compound & system & functional & remark & thermodynamic threshold energy at 0 K [eV] \\
\hline
gas-phase dissociative electron attachment e⁻ + SiCl2(OiPr) → SiCl2 + OiPr⁻ & - & B2GP-PLYP-D3(BJ)//ωB97X-D3(BJ) & not checked against measurements & 1.44 \\
gas-phase electron-impact dissociative ionization e + MoO$_2$F$_2$ → MoOF$_2$⁺ + O + 2e & - & CCSD(T)//ωB97X-D3(BJ) & not checked against measurements; some of this molecule's thresholds have a large triples correction & 15.97 \\
the gas-phase dissociative ionization e⁻ + SiFClBr → SiClBr + F⁺ + 2 e⁻ & - & r2SCAN-D4//ωB97X-D3(BJ) & not checked against measurements & 22.41 \\
the gas-phase dissociative electron attachment e⁻ + IrO2I → IrO2⁻ + I & - & r2SCAN-D4//ωB97X-D3(BJ) & not checked against measurements & -0.65 \\
gas-phase dissociative electron attachment e⁻ + GaMe2I → GaMeI⁻ + CH3 & - & r2SCAN-D4//ωB97X-D3(BJ) & not checked against measurements & 0.92 \\
the gas-phase dissociative electron attachment e⁻ + SnO(OH) → SnO + OH⁻ & - & ωB97M-V//ωB97X-D3(BJ) & not checked against measurements & 0.31 \\
the gas-phase dissociative ionization e⁻ + SiHF → SiF⁺ + H + 2 e⁻ & - & CCSD(T)//ωB97X-D3(BJ) & not checked against measurements & 10.52 \\
gas-phase electron-impact dissociative ionization e + ZnBrI → ZnBr⁺ + I + 2e & - & ωB97M-V//ωB97X-D3(BJ) & not checked against measurements & 11.81 \\
gas-phase dissociative electron attachment e⁻ + HfCl(OMe)2 → Hf(OMe)2 + Cl⁻ & - & r2SCAN-D4//ωB97X-D3(BJ) & not checked against measurements & 2.05 \\
gas-phase dissociative electron attachment e⁻ + InMe2(NH3) → InMe(NH3)⁻ (as loosely held pieces) + CH3 & - & B2GP-PLYP-D3(BJ)//ωB97X-D3(BJ) & not checked against measurements & 1.24 \\
dissociative electron attachment to gas-phase MoF$_5$(SH) forming SH⁻ and MoF$_5$ & - & B2GP-PLYP-D3(BJ)//ωB97X-D3(BJ) & not checked against measurements & -0.71 \\
gas-phase dissociative ionization e⁻ + Co(allyl)(CO) → Co(CO) + allyl⁺ + 2 e⁻ & - & CCSD(T)//ωB97X-D3(BJ) & not checked against measurements & 10.94 \\
gas-phase dissociative ionization e⁻ + InH3(SMe2) → InH2(SMe2) + H⁺ + 2 e⁻ & - & ωB97M-V//ωB97X-D3(BJ) & not checked against measurements & 16.60 \\
electron-attachment-induced cleavage of vapor-phase AlCl3(OH2) into neutral AlCl2(OH2) and the atomic chlorine anion & - & PBE0-D3(BJ)//ωB97X-D3(BJ) & not checked against measurements & 1.58 \\
dissociative electron attachment to gas-phase TiBr producing Ti⁻ and Br & - & CCSD(T)//ωB97X-D3(BJ) & not checked against measurements; includes a large, rough spin-orbit shift & 3.67 \\
gas-phase dissociative electron attachment e⁻ + Ga(CH2SiMe3)Cl2 → Ga(CH2SiMe3)Cl + Cl⁻ & - & ωB97M-V//ωB97X-D3(BJ) & not checked against measurements & 0.79 \\
dissociative electron capture by CoCl to give Co + Cl⁻ in the gas phase & - & B2GP-PLYP-D3(BJ)//ωB97X-D3(BJ) & not checked against measurements; the double hybrid and the other functionals disagree; spin-contaminated; an electronic state is unsure & -0.27 \\
gas-phase electron-impact dissociative ionization POI + e⁻ → I⁺ + PO + 2e⁻ & - & r2SCAN-D4//ωB97X-D3(BJ) & not checked against measurements & 12.86 \\
gas-phase dissociative ionization e⁻ + HfCl4(py) → HfCl3(py)⁺ + Cl + 2 e⁻ & py: pyridine & r2SCAN-D4//ωB97X-D3(BJ) & not checked against measurements & 10.33 \\
gas-phase electron-impact dissociative ionization NbOBr + e⁻ → O⁺ + NbBr + 2e⁻ & - & PBE0-D3(BJ)//ωB97X-D3(BJ) & not checked against measurements & 21.11 \\
reaction SnH$_2$(CO)(g) + e⁻ → SnH(CO)(g) + H⁻(g) & - & r2SCAN-D4//ωB97X-D3(BJ) & not checked against measurements & 1.68 \\
gas-phase dissociative electron attachment e⁻ + Sn(vinyl) → Sn⁻ + C2H3 & - & r2SCAN-D4//ωB97X-D3(BJ) & not checked against measurements & 1.14 \\
the gas-phase dissociative ionization e⁻ + RuI → Ru + I⁺ + 2 e⁻ & - & B2GP-PLYP-D3(BJ)//ωB97X-D3(BJ) & not checked against measurements; includes a large, rough spin-orbit shift; an atom's spin-orbit lowering may be too small & 12.88 \\
gas-phase electron-impact dissociative ionization AlFI$_2$ + e⁻ → I⁺ + AlFI + 2e⁻ & - & ωB97M-V//ωB97X-D3(BJ) & not checked against measurements & 13.70 \\
gas-phase DEA reaction WO$_2$(NH$_2$)$_2$ + e⁻ → WO(NH$_2$)$_2$⁻ + O & - & ωB97M-V//ωB97X-D3(BJ) & not checked against measurements & 6.51 \\
EI fragmentation TeH(NCO) + e⁻ → [NCO]⁺ + TeH + 2e⁻ (gas phase) & - & r2SCAN-D4//ωB97X-D3(BJ) & not checked against measurements & 14.05 \\
gas-phase DEA reaction RuO(OH)$_2$ + e⁻ → Ru(OH)$_2$⁻ + O & - & ωB97M-V//ωB97X-D3(BJ) & not checked against measurements; a ground state's spin is unsure & 2.91 \\
gas-phase ion-pair formation e⁻ + In(C5Me5)Me2 → In(C5Me5)Me⁺ + CH3⁻ + e⁻ & - & ωB97M-V//ωB97X-D3(BJ) & not checked against measurements & 7.79 \\
the gas-phase dissociative electron attachment e⁻ + SbFBr2 → SbFBr + Br⁻ & - & ωB97M-V//ωB97X-D3(BJ) & not checked against measurements & -0.45 \\
the gas-phase ion-pair formation e⁻ + MoCp(OMe) → Mo(OMe)⁺ + Cp⁻ + e⁻ & - & r2SCAN-D4//ωB97X-D3(BJ) & not checked against measurements & 9.36 \\
the gas-phase dissociative ionization e⁻ + MoCl5(SMe) → MoCl4(SMe)⁺ (rearranged) + Cl + 2 e⁻ & - & PBE0-D3(BJ)//ωB97X-D3(BJ) & not checked against measurements & 9.74 \\
reaction OsOF(g) + e⁻ → OsO(g) + F⁻(g) & - & ωB97M-V//ωB97X-D3(BJ) & not checked against measurements; a ground state's spin is unsure; spin-contaminated; lacks the spin-orbit correction & 2.42 \\